DFT results

ordered Hf0.25Zr0.75Se2 in R-3m, point defect Zr_i×, 24-site supercell, all Δμ = 0 relative to the elemental phases by r2SCAN+D3(BJ) -> formation energy -1.63 eV
Mg3La3AuIn2 in P31m, point defect Vac_In×, 27-site supercell, all Δμ = 0 relative to the elemental phases by hybrid DFT (HSE06) (remark: doubtful: it includes the strain energy of another functional's geometry) -> formation energy 1.93 eV
In6GaAs5Sb2 in Cm, point defect Vac_In× (site 6 of 6), 42-site supercell, all Δμ = 0 relative to the elemental phases by hybrid DFT (HSE06) (remark: doubtful: it includes the strain energy of another functional's geometry) -> formation energy 1.89 eV
Rb2KPdF6 in I4/m, point defect Vac_F× (2-fold site), 30-site supercell, all Δμ = 0 relative to the elemental phases by DFT (r2SCAN) -> formation energy 2.79 eV
Zr2CuTe4 in Fd-3m, point defect Zr_Cu×, 28-site supercell, all Δμ = 0 relative to the elemental phases by r2SCAN+SOC (remark: doubtful: it includes the strain energy of another functional's geometry) -> formation energy 0.89 eV
HfTaV2Ge2 in P4mm, point defect Va_Hf×, 24-site supercell, all Δμ = 0 relative to the elemental phases by PET-MAD-S 1.6 (machine-learned potential) -> formation energy 3.46 eV
Zr5Pb3P in P63/mcm, point defect Vac_Pb×, 36-site supercell, all Δμ = 0 relative to the elemental phases by DFT-PBEsol -> formation energy 3.30 eV
HfMn3Pt12 in P4/mmm, point defect Mn_Pt× (site 4 of 5), 32-site supercell, all Δμ = 0 relative to the elemental phases by PET-OMat-S (machine-learned potential) -> formation energy 0.40 eV
NbPd5Zn in P4/mmm, point defect Vac_Pd× (11-fold site), 28-site supercell, all Δμ = 0 relative to the elemental phases by r2SCAN+rVV10 -> formation energy 2.03 eV
Sc6NbO12 in R-3, point defect Vac_O× (4-fold site), 38-site supercell, all Δμ = 0 relative to the elemental phases by MACE-MPA-0 (machine-learned potential) -> formation energy 1.15 eV
ordered Sc0.25In0.25Ga0.5N in C2/m, point defect Ga_Sc×, 32-site supercell, all Δμ = 0 relative to the elemental phases by PET-OMat-S (machine-learned potential) -> formation energy 3.75 eV
zinc diarsenide (ZnAs2) in I4122, point defect Vac_Zn×, 24-atom supercell, As-rich conditions by hybrid DFT (HSE06) (remark: doubtful: it includes the strain energy of another functional's geometry) -> formation energy 2.19 eV
MgCo6GaC2 in Fm-3m, point defect Co_Mg×, 40-site supercell, all Δμ = 0 relative to the elemental phases by DFT-PBEsol -> formation energy 1.46 eV
Sc7In in Fm-3m, neutral Sc vacancy (next to 2 In and 10 Sc), 32-atom cell, Sc-rich by DFT-PBEsol -> formation energy 1.92 eV
Ga6P2As3Sb in Pmm2, point defect Sb_P×, 24-site supercell, all Δμ = 0 relative to the elemental phases by DFT-PBEsol -> formation energy 0.84 eV
MgLaPd2Ga in I-4m2, point defect Vac_Ga×, 25-site supercell, all Δμ = 0 relative to the elemental phases by DFT (r2SCAN) -> formation energy 1.54 eV
Mg3Ga2SnO8 in Cm, point defect Vac_Ga× (site 2 of 2), 28-site supercell, all Δμ = 0 relative to the elemental phases by optB88-vdW (remark: doubtful: it includes the strain energy of another functional's geometry) -> formation energy 9.05 eV
TiNb3C2N2 in I4/mmm, point defect Vac_Nb× (next to 4 C and 2 N), 32-site supercell, all Δμ = 0 relative to the elemental phases by rev-vdW-DF2 (remark: doubtful: it includes the strain energy of another functional's geometry) -> formation energy 3.62 eV
Ba4Au3Zn in Pmm2, point defect Vac_Zn×, 32-site supercell, all Δμ = 0 relative to the elemental phases by AM05 (remark: doubtful: it includes the strain energy of another functional's geometry) -> formation energy 0.62 eV
IrNiGe2 in Pmc21, point defect Vac_Ge× (next to 2 Ge, 2 Ir and 4 Ni), 32-site supercell, all Δμ = 0 relative to the elemental phases by DFT (r2SCAN) -> formation energy 2.77 eV
ordered Si0.5Ge0.3Sn0.2 in Imm2, point defect Li_i×, 30-site supercell, all Δμ = 0 relative to the elemental phases by hybrid DFT (HSE06) (remark: doubtful: it includes the strain energy of another functional's geometry) -> formation energy 0.35 eV
Rh2Ni5Al7 in P2/m, point defect Vac_Al× (site 2 of 4), 28-site supercell, all Δμ = 0 relative to the elemental phases by MACE-MPA-0 (machine-learned potential) -> formation energy 2.42 eV
TaW3S2Se6 in Pmm2, neutral Se vacancy (site 1 of 3), 24-atom cell, from the pure elements by MACE-MPA-0 (machine-learned potential) (remark: doubtful: it includes the strain energy of another functional's geometry) -> formation energy 2.47 eV
Pd2In in C2/m, point defect Vac_Pd× (next to 5 In and 7 Pd), 36-atom supercell, Pd-rich conditions by DFT (r2SCAN) -> formation energy 1.18 eV